Task: estimate the LAK result for Si3C (P-4m2).
Answer: DOS near EF (about ±0.4 eV) 0.048 states/eV per atom